Calculated properties

| Compound | Case | Method | Remark | Cr 2p3/2 binding energy shift relative to Cr bonded to 6 C in gas-phase Cr(CO)$_6$ [eV] |
|---|---|---|---|---|
| α-cristobalite SiO2(101) with 4.9 single silanols per nm² | Cr atom (in C5CrO5; bonded to 5 C, and to O of the surface) of the adsorbed product of the step Cr(CO)6 → Cr(CO)5* + CO, coverage 0.61 per nm² | PBEsol ΔSCF on r²SCAN+rVV10 geometries | not checked against measurements; the product may have lower forms; less sure for a transition metal in a compound | -1.15 |